Computed values

| Compound | Symmetry | Case | Theory | Result |
|---|---|---|---|---|
| monoclinic Ge3SiO8 | C2/m | - | PBEsol | atomic volume 9.0 A^3/atom |
| monoclinic NbVWS8 | Cm | at 3 GPa | r2SCAN+D3(BJ) | atomic volume 24.5 A^3/atom |
| tetragonal SrZrO3 | I4/mcm | - | PBEsol | calculated smallest direct gap 3.657 eV |
| GeHgTe2 | R-3m | - | PBE | average DOS within approximately ±0.2 eV of the Fermi level 0.410 states/eV per atom; average Fermi velocity 7.751 10⁵ m/s; Hill-averaged shear modulus G_H 19.10 GPa; aggregate Young's modulus Y (VRH) 50.64 GPa; C11 75.15 GPa; C12 32.06 GPa |